Simulation summary

| formula | space group | case | functional | remark | result |
|---|---|---|---|---|---|
| monoclinic Zr2N2O | No. 12 | - | hybrid DFT (HSE06) | - | average nearest-neighbor distance at the 6-coordinate Zr site 2.252 Å |
| tetragonal Na2InPS4 | No. 121 | - | SG4 | - | mean atomic volume 24 A^3/atom |
| tetragonal Pt2CuAl | No. 139 | - | DFT (PBEsol) | - | lowest zone-center optical phonon frequency (negative if imaginary) 95.38 cm⁻¹; ab-plane electron-phonon resistivity at 300 K 5.230 micro-ohm cm; c-axis electron-phonon resistivity at 300 K 3.075 micro-ohm cm; EPC constant λ 0.169; electron mean free path at 300 K 27.66 nm |
| cubic PdCd | No. 221 | with the lattice vectors of PdIn | HSEsol | doubtful | Fermi-surface average of vF 8.922 10⁵ m/s |
| trigonal Cd2ZnSe2Te | No. 156 | - | DFT (PBEsol) | - | lowest zone-center optical phonon frequency (negative if imaginary) 29.05 cm⁻¹; average κL at 300 K 6.787 W/m·K; lattice thermal conductivity perpendicular to the c axis at 300 K 7.078 W/m·K; κL,c(300 K) 6.206 W/m·K; orientation-averaged phonon thermal conductivity at 300 K for isotopically pure material 6.927 W/m·K |
| tetragonal MgZn2WN4 | No. 121 | - | PET-MAD-S 1.6 (machine-learned potential) | without LO-TO splitting | maximum zone-center phonon frequency (no LO-TO splitting) 843 cm⁻¹ |
| rhombohedral ordered Ga0.4Al0.6Sb | No. 160 | - | TPSS | - | calculated bandgap energy 0.7 eV |
| VCrB2 | Amm2 | at 2.5 GPa | r2SCAN+rVV10 | - | mean atomic volume 8 A^3/atom |